We ran r2SCAN+rVV10 on HgSnBi<sub>2</sub> (Pmmn) and found that its formation enthalpy is 0.09 eV per atom.
When the (112) face of WRu<sub>2</sub> (I4<sub>1</sub>/amd) is calculated with DFT-r2SCAN, the electron work function is 4.39 eV.
When TiVO<sub>4</sub> (Pc) is calculated with r2SCAN+U+rVV10, the formation enthalpy is -2.87 eV per atom.
When interstitial B in Ta6Al7 (R-3m) is calculated with DFT-r2SCAN, the binding energy of a single interstitial B atom is -1.25 eV, the volume change on inserting one B atom is 10.8 Å^3 and the change in total cell magnetisation on addition of one boron atom is 0.00 Bohr magnetons.